DFT results

NaSbS (P21/m, No. 11)
functional: MACE-MPA-0 (machine-learned potential)
remark: without LO-TO splitting
ω_max(Γ): 343 cm-1

Sc3Mn2Zn (P4/mmm)
functional: r2SCAN
remark: doubtful; without LO-TO splitting
ω_max(Γ): 213 cm-1

vanadium boride (VB3) (C2/m, No. 12)
functional: LDA
formation energy per atom: -0.56 eV atom⁻¹

B20 PtAl (P213, No. 198)
functional: PBEsol+SOC
density of states N(E) averaged over approximately E_F ± 0.2 eV: 0.209 states/eV per atom

hafnium niobium carbide (Hf3NbC4) (Pmmm, No. 47)
functional: r2SCAN
bulk modulus: 270 GPa

PbSi3CGe3 (Pmm2, No. 25), +1.2% biaxial strain in the (100) plane
functional: HSE06
remark: without LO-TO splitting
ω_max(Γ): 738 cm-1

K2NaI2Br (Immm, No. 71)
functional: HSE06
mean separation ⟨d⟩ between bromine and its 6 closest neighbors: 3.341 angstrom

zirconium aluminum carbide (ZrAlC2) (P4/mmm, No. 123)
functional: PBEsol
density of states N(E) averaged over approximately E_F ± 0.2 eV: 0.597 states/eV per atom
average Fermi velocity: 4.516 10⁵ m/s
Hill shear modulus: 106.9 GPa
Young's modulus E in the Hill approximation: 272.1 GPa
elastic tensor component C11: 361.3 GPa
elastic tensor component C12: 137.1 GPa

SrAl2PtPb intermetallic (I4mm, No. 107)
functional: r2SCAN
remark: doubtful: two programs disagree under PBEsol
unit-cell edge length a: 4.421 angstrom
unit-cell parameter c: 11.74 angstrom

palladium silver oxide (PdAgO2) (Pmmm, No. 47), +2% biaxial strain in the (001) plane, other dimensions held
functional: r2SCAN
mean nearest-neighbour distance: 2.068 angstrom
shortest Pd–neighbor distance in the first coordination shell: 2.023 angstrom
d_max from Pd to its first coordination shell: 2.023 angstrom

Zr2W3Al intermetallic (R-3m, No. 166)
functional: r2SCAN
phonon contribution to the basal-plane electrical resistivity at 300 K: 27.10 μΩ cm
phonon resistivity ρ_ph parallel to c at T = 300 K: 34.15 μΩ cm
e-ph coupling constant: 0.574
electron mean free path at 300 K: 3.602 nm

Hf3TaN (Pm-3m)
functional: SOGGA
volume: 16.9 Å³ per atom

ordered Mg0.75Zn0.25O (R-3m, No. 166), -0.8% uniaxial strain along [1-100]
functional: r2SCAN
isotropic average of the lattice thermal conductivity tensor at 300 K: 13.12 W/(m·K)
lattice thermal conductivity κ_⊥ (normal to c) at 300 K: 16.36 W/(m·K)
κ_ph ∥ c at 300 K: 6.645 W/(m·K)
lattice thermal conductivity (κ_xx + κ_yy + κ_zz)/3 at 300 K with one isotope per element: 13.78 W/(m·K)

indium gallium aluminum nitride (InGaAlN3) (Cm, No. 8)
functional: PET-OMAD-S (machine-learned potential)
Debye temperature from elastic constants: 542.4 K

La2Ni3Ge (P-6m2)
functional: MACE-MPA-0 (machine-learned potential)
elastic tensor component C44: 26.62 GPa
Poisson's ratio (Hill): 0.366
longitudinal sound velocity v_l (polycrystalline): 3.969 km/s
polycrystalline transverse sound velocity: 1.827 km/s
Debye temperature from elastic constants: 224.5 K

indium manganese gallium fluoride (InMnGaF6) (P312, No. 149), +1.5% biaxial strain in the (0001) plane
functional: PBEsol+U
max. atomic spin moment m_s: 4.687 μB

K2Sb2STe2Se (P1, No. 1)
functional: PBEsol
remark: doubtful
static ε_r: 18.5

In4S3SeTe2 (R3m)
functional: HSE06+D3(BJ)
formation energy per atom: -0.56 eV atom⁻¹

thallium cadmium zinc fluoride (Tl2CdZnF6) (P4/mmm, No. 123)
functional: WC
calculated smallest direct gap: 3.803 eV

Ta5V intermetallic (Cmmm, No. 65)
functional: r2SCAN
volume: 17.3 Å³ per atom

scandium indium aluminum nitride (ScInAl2N4) (P2/m, No. 10), at 2 GPa
functional: PBEsol
remark: without LO-TO splitting
ω_max(Γ): 665 cm-1

ZrMo2N (P4/nmm), on the lattice of ZrNb2N
functional: r2SCAN
lowest Γ-point phonon frequency excluding acoustic modes (imaginary reported as negative): 82.56 cm-1

SrMgZrPt2 (I-4m2)
functional: PBEsol
lowest Γ-point phonon frequency excluding acoustic modes (imaginary reported as negative): 92.64 cm-1

CaSnO3 (Cmcm), +1% uniaxial strain along [100]
functional: PBEsol
remark: without LO-TO splitting
ω_max(Γ): 667 cm-1